DFT results

## amorphous Si2N2O with 1.7 NH2, 3.4 OH and 3.4 NH per nm², reaction NH2* + N2H4 → NHNH2* + NH3 (surface group's replacement), 1.18 nm² supercell
r2SCAN+rVV10 results
remark: not checked against measurements; its edge-sharing tetrahedra may be unusually reactive; one patch of a glass that a learned potential made
energy of the separated products relative to the separated reactants: -0.09 eV
ΔE_rxn from separated reactants to products still adsorbed on the surface: -0.61 eV
volatile by-product desorption energy: 0.52 eV